First-principles data

At the r2SCAN+U level, Fe2Al9Si4O24 (C2/m) shows a field gradient Vzz (Fe) of -8.76 ×10²¹ V/m², a field gradient's asymmetry (Fe) of 0.20, a field gradient Vzz (Si) of 0.54 ×10²¹ V/m² and a field gradient's asymmetry (Si) of 0.41.

According to r2SCAN, CaLaNi4 (F-43m, cubic) has a field gradient Vzz (Ca) of 0.00 ×10²¹ V/m², a field gradient Vzz (La) of 0.00 ×10²¹ V/m², a field gradient Vzz (Ni) of -2.99 ×10²¹ V/m², a field gradient's asymmetry (Ni) of 0.00, a quadrupole coupling size (Ni) of 11.7 MHz and a highest NQR line (Ni) of 5.86 MHz.

According to r2SCAN, LaScMgGe2 (I-4m2, tetragonal) has a field gradient Vzz (La) of 0.72 ×10²¹ V/m², a field gradient's asymmetry (La) of 0.00, a quadrupole coupling size (La) of 3.60 MHz, a highest NQR line (La) of 0.772 MHz, a field gradient Vzz (Sc) of -1.68 ×10²¹ V/m² and a field gradient's asymmetry (Sc) of 0.00.

According to r2SCAN+rVV10, RbAg2PSe3S (Cm, monoclinic) has a field gradient Vzz (Rb) of 1.45 ×10²¹ V/m², a field gradient's asymmetry (Rb) of 0.28, a quadrupole coupling size (Rb) of 4.69 MHz, a highest NQR line (Rb) of 2.38 MHz, a field gradient Vzz (Ag) of 8.03 ×10²¹ V/m² and a field gradient's asymmetry (Ag) of 0.05.

According to r2SCAN, Sc2NiSn (P21/m, monoclinic) has a field gradient Vzz (Ni) of 1.42 ×10²¹ V/m², a field gradient's asymmetry (Ni) of 0.18, a quadrupole coupling size (Ni) of 5.57 MHz, a highest NQR line (Ni) of 2.80 MHz, a field gradient Vzz (Sn) of 10.1 ×10²¹ V/m² and a field gradient's asymmetry (Sn) of 0.08.

According to r2SCAN+U, Rb4U3Si4O17 (C2/m, monoclinic) has a field gradient Vzz (Si) of 1.97 ×10²¹ V/m² and a field gradient's asymmetry (Si) of 0.51.

According to r2SCAN+rVV10, CN3SO2F3 (P21/c, monoclinic) has a field gradient Vzz (C) of -2.91 ×10²¹ V/m², a field gradient's asymmetry (C) of 0.02, a field gradient Vzz (S) of 5.46 ×10²¹ V/m², a field gradient's asymmetry (S) of 0.59, a quadrupole coupling size (S) of 9.15 MHz and a highest NQR line (S) of 4.83 MHz.

According to r2SCAN, MgCu5Zn2 (Immm) has a field gradient Vzz (Mg) of -0.60 ×10²¹ V/m², a field gradient's asymmetry (Mg) of 0.79, a quadrupole coupling size (Mg) of 2.90 MHz, a highest NQR line (Mg) of 0.794 MHz, a field gradient Vzz (Zn) of 4.40 ×10²¹ V/m² and a field gradient's asymmetry (Zn) of 0.29.

At the r2SCAN level, BaAu4Ge12 (Im-3, cubic) shows a field gradient Vzz (Ba) of 0.00 ×10²¹ V/m², a field gradient Vzz (Ge) of -7.50 ×10²¹ V/m², a field gradient's asymmetry (Ge) of 0.18, a quadrupole coupling size (Ge) of 35.5 MHz and a highest NQR line (Ge) of 5.91 MHz.

According to r2SCAN, Sr2Bi2O5 (Ima2, orthorhombic) has a field gradient Vzz (Sr) of 7.19 ×10²¹ V/m², a field gradient's asymmetry (Sr) of 0.60, a quadrupole coupling size (Sr) of 53.0 MHz and a highest NQR line (Sr) of 8.57 MHz.

At the r2SCAN level, orthorhombic perovskite SRO shows a field gradient Vzz (Sr) of -3.80 ×10²¹ V/m², a field gradient's asymmetry (Sr) of 0.96, a quadrupole coupling size (Sr) of 28.1 MHz and a highest NQR line (Sr) of 4.30 MHz.

According to r2SCAN, AgBi2NbO6 (P21/c, monoclinic) has a field gradient Vzz (Nb) of -4.19 ×10²¹ V/m², a field gradient's asymmetry (Nb) of 0.39, a quadrupole coupling size (Nb) of 32.4 MHz and a highest NQR line (Nb) of 5.33 MHz.

According to r2SCAN, MgPtIrO6 (P-31c) has a field gradient Vzz (Mg) of 0.156 ×10²¹ V/m², a field gradient's asymmetry (Mg) of 0.62, a quadrupole coupling size (Mg) of 0.750 MHz, a highest NQR line (Mg) of 0.211 MHz, a field gradient Vzz (O) of -9.37 ×10²¹ V/m² and a field gradient's asymmetry (O) of 0.61.

At the r2SCAN level, CrRu2Ir (P4/mmm, tetragonal) shows a field gradient Vzz (Cr) of 0.20 ×10²¹ V/m², a field gradient's asymmetry (Cr) of 0.00, a quadrupole coupling size (Cr) of 0.723 MHz, a highest NQR line (Cr) of 0.362 MHz, a field gradient Vzz (Ru) of 2.34 ×10²¹ V/m² and a field gradient's asymmetry (Ru) of 0.94.

According to r2SCAN, CoCrSe3 (Cmc21, orthorhombic) has a field gradient Vzz (Co) of 2.99 ×10²¹ V/m², a field gradient's asymmetry (Co) of 0.53, a quadrupole coupling size (Co) of 30.3 MHz, a highest NQR line (Co) of 6.32 MHz, a field gradient Vzz (Cr) of 0.81 ×10²¹ V/m² and a field gradient's asymmetry (Cr) of 0.21.

According to r2SCAN+U, Yb2PdWO6 (C2/m, monoclinic) has a field gradient Vzz (W) of -23.0 ×10²¹ V/m² and a field gradient's asymmetry (W) of 0.50.